Computed values

1. oxygen-vacancy–hydrogen complex near the interface of an amorphous Al$_{2}$O$_{3}$ film on amorphous In$_{3}$GaZn$_{2}$O$_{8}$, 0.4 Å into the amorphous Al2O3 from interface 1: HSE (remark: one site in one model; a lower structure may be missing; the passivant doesn't stay bonded at the defect; includes a wider rearrangement of the stack; its depth differs with its charge; not checked against measurements) passivation reaction energy at the midgap Fermi level of amorphous In$_{3}$GaZn$_{2}$O$_{8}$, chemical potential set by H$_{2}$ molecules (negative if exothermic) -1.64 eV